Simulation summary

At the Boltzmann transport at a constant relaxation time (r2SCAN's bands fitted to HSE06's, with spin-orbit coupling) level, Ga2SiTe (I-42d) (temperature: 900, bands: hse06, doping: 19) shows a Seebeck coefficient with 10¹⁹ electrons per cm³ at 900 K from the bands alone of -498 μV/K, a conductivity mass with 10¹⁹ electrons per cm³ at 900 K of 0.42 mₑ, a complexity factor with 10¹⁹ electrons per cm³ at 900 K of 7.4, a peak power factor with electrons at 900 K for 10 fs of 131.9 μW/(cm K²), a peak power factor with electrons at 900 K for 10 fs along the best axis of 144.7 μW/(cm K²) and a ratio of the best axis's peak power factor with electrons at 900 K to the worst axis's at that doping of 1.4.

At the Boltzmann transport at a constant relaxation time (r2SCAN's bands fitted to HSE06's, with spin-orbit coupling) level, ordered Mg0.75Zn0.25Se (Pmn21) (temperature: 900, bands: hse06, doping: 19) shows a Seebeck coefficient with 10¹⁹ electrons per cm³ at 900 K from the bands alone of -236 μV/K, a conductivity mass with 10¹⁹ electrons per cm³ at 900 K of 0.22 mₑ, a complexity factor with 10¹⁹ electrons per cm³ at 900 K of 0.9, a peak power factor with electrons at 900 K for 10 fs of 8.8 μW/(cm K²), a peak power factor with electrons at 900 K for 10 fs along the best axis of 9.0 μW/(cm K²) and a ratio of the best axis's peak power factor with electrons at 900 K to the worst axis's at that doping of 1.1.